Calculated properties

r²SCAN predicts that FeTiHf [Imma, no. 74] has an orbital-resolved DOS at E_F for Hf 5d (eV⁻¹ per Hf atom) of 0.45, an orbital-resolved DOS at E_F for Ti 3d (eV⁻¹ per Ti atom) of 0.51 and an orbital-resolved DOS at E_F for Fe 3d (eV⁻¹ per Fe atom) of 0.23.
r2SCAN+rVV10 predicts that Ga2Ba2As2P [C2/m, no. 12] has an orbital-resolved DOS at E_F for Ba 5d (eV⁻¹ per Ba atom) of 0.11, an orbital-resolved DOS at E_F for Ga 4s (eV⁻¹ per Ga atom) of 0.12, an orbital-resolved DOS at E_F for Ga 4p (eV⁻¹ per Ga atom) of 0.10, an orbital-resolved DOS at E_F for As 4s (eV⁻¹ per As atom) of 0.033, an orbital-resolved DOS at E_F for As 4p (eV⁻¹ per As atom) of 0.11 and an orbital-resolved DOS at E_F for P 3p (eV⁻¹ per P atom) of 0.038.
r²SCAN gives AuSrBaGe3 [Fmmm, no. 69] an orbital-resolved DOS at E_F for Ba 5d (eV⁻¹ per Ba atom) of 0.16, an orbital-resolved DOS at E_F for Sr 4d (eV⁻¹ per Sr atom) of 0.18, an orbital-resolved DOS at E_F for Au 5d (eV⁻¹ per Au atom) of 0.028, an orbital-resolved DOS at E_F for Ge 4s (eV⁻¹ per Ge atom) of 0.006 and an orbital-resolved DOS at E_F for Ge 4p (eV⁻¹ per Ge atom) of 0.14.
r²SCAN predicts that Rh2MgLa2 [Immm, no. 71] has an orbital-resolved DOS at E_F for La 5d (eV⁻¹ per La atom) of 0.97, an orbital-resolved DOS at E_F for La 4f (eV⁻¹ per La atom) of 0.078 and an orbital-resolved DOS at E_F for Rh 4d (eV⁻¹ per Rh atom) of 0.35.
r2SCAN+U+rVV10 gives CoAg2F5 [Pbam, no. 55] an orbital-resolved DOS at E_F for Ag 4d (eV⁻¹ per Ag atom) of 0.74, an orbital-resolved DOS at E_F for Co 3d (eV⁻¹ per Co atom) of 2.05 and an orbital-resolved DOS at E_F for F 2p (eV⁻¹ per F atom) of 0.21.
r²SCAN predicts that PtCu2Si [Immm, no. 71] has an orbital-resolved DOS at E_F for Cu 3d (eV⁻¹ per Cu atom) of 0.097, an orbital-resolved DOS at E_F for Pt 5d (eV⁻¹ per Pt atom) of 0.16 and an orbital-resolved DOS at E_F for Si 3p (eV⁻¹ per Si atom) of 0.31.
r²SCAN gives Mg2Pt5ZnB2 [P4/mbm] an orbital-resolved DOS at E_F for Pt 5d (eV⁻¹ per Pt atom) of 0.27, an orbital-resolved DOS at E_F for Zn 3d (eV⁻¹ per Zn atom) of 0.010 and an orbital-resolved DOS at E_F for B 2p (eV⁻¹ per B atom) of 0.20.
r²SCAN gives NiMoP2 [P6_3/mmc, no. 194] an orbital-resolved DOS at E_F for Mo 4d (eV⁻¹ per Mo atom) of 0.38, an orbital-resolved DOS at E_F for Ni 3d (eV⁻¹ per Ni atom) of 0.30 and an orbital-resolved DOS at E_F for P 3p (eV⁻¹ per P atom) of 0.12.
r²SCAN predicts that Cu6SrAs4 [I4/mmm, no. 139] has an orbital-resolved DOS at E_F for Sr 4d (eV⁻¹ per Sr atom) of 0.15, an orbital-resolved DOS at E_F for Cu 3d (eV⁻¹ per Cu atom) of 0.18, an orbital-resolved DOS at E_F for As 4s (eV⁻¹ per As atom) of 0.027 and an orbital-resolved DOS at E_F for As 4p (eV⁻¹ per As atom) of 0.46.
r²SCAN predicts that Ca2Cu3Ga4Al [P-4m2] has an orbital-resolved DOS at E_F for Ca 3d (eV⁻¹ per Ca atom) of 0.36, an orbital-resolved DOS at E_F for Cu 3d (eV⁻¹ per Cu atom) of 0.11, an orbital-resolved DOS at E_F for Ga 4s (eV⁻¹ per Ga atom) of 0.041, an orbital-resolved DOS at E_F for Ga 4p (eV⁻¹ per Ga atom) of 0.48 and an orbital-resolved DOS at E_F for Al 3p (eV⁻¹ per Al atom) of 0.25.
r²SCAN gives RuFe8Mo3 [P3m1, no. 156] an orbital-resolved DOS at E_F for Mo 4d (eV⁻¹ per Mo atom) of 1.06, an orbital-resolved DOS at E_F for Fe 3d (eV⁻¹ per Fe atom) of 0.80 and an orbital-resolved DOS at E_F for Ru 4d (eV⁻¹ per Ru atom) of 1.27.
r2SCAN+rVV10 predicts that Bi3ZrLa [Pbcm, no. 57] has an orbital-resolved DOS at E_F for La 5d (eV⁻¹ per La atom) of 0.33, an orbital-resolved DOS at E_F for La 4f (eV⁻¹ per La atom) of 0.076, an orbital-resolved DOS at E_F for Zr 4d (eV⁻¹ per Zr atom) of 0.61, an orbital-resolved DOS at E_F for Bi 6s (eV⁻¹ per Bi atom) of 0.020 and an orbital-resolved DOS at E_F for Bi 6p (eV⁻¹ per Bi atom) of 0.30.
r²SCAN predicts that Ag6Pt5 [C2/m, no. 12] has an orbital-resolved DOS at E_F for Pt 5d (eV⁻¹ per Pt atom) of 0.84 and an orbital-resolved DOS at E_F for Ag 4d (eV⁻¹ per Ag atom) of 0.062.
r²SCAN gives AlGaNb2 [P2_1/m, no. 11] an orbital-resolved DOS at E_F for Nb 4d (eV⁻¹ per Nb atom) of 0.45, an orbital-resolved DOS at E_F for Ga 4s (eV⁻¹ per Ga atom) of 0.004, an orbital-resolved DOS at E_F for Ga 4p (eV⁻¹ per Ga atom) of 0.040 and an orbital-resolved DOS at E_F for Al 3p (eV⁻¹ per Al atom) of 0.039.
r²SCAN gives ThCr2Si2-type Ir2CeSi2 an orbital-resolved DOS at E_F for Ce 5d (eV⁻¹ per Ce atom) of 0.55, an orbital-resolved DOS at E_F for Ce 4f (eV⁻¹ per Ce atom) of 1.27, an orbital-resolved DOS at E_F for Ir 5d (eV⁻¹ per Ir atom) of 0.26 and an orbital-resolved DOS at E_F for Si 3p (eV⁻¹ per Si atom) of 0.17.
r²SCAN predicts that Hf4AuS8 [F-43m, no. 216] has an orbital-resolved DOS at E_F for Au 5d (eV⁻¹ per Au atom) of 0.035, an orbital-resolved DOS at E_F for Hf 5d (eV⁻¹ per Hf atom) of 0.68 and an orbital-resolved DOS at E_F for S 3p (eV⁻¹ per S atom) of 0.060.